HSE06 hybrid DFT run on vacant N site near the interface of SiO2 on Si3N4, 2.4 Å into the amorphous Si3N4 from interface 2, at a site bonded to 3 Si (remark: one site in one model; this method missed its lab check) finished: transition level above valence band of amorphous Si3N4 (+1/0) = 2.31 eV, transition level below conduction band of amorphous Si3N4 (+1/0) = 2.13 eV, transition level above valence band of amorphous SiO2 (+1/0) = 4.64 eV, transition level below conduction band of amorphous SiO2 (+1/0) = 2.83 eV, transition level above valence band of amorphous Si3N4 (0/-1) = 2.71 eV, transition level below conduction band of amorphous Si3N4 (0/-1) = 1.73 eV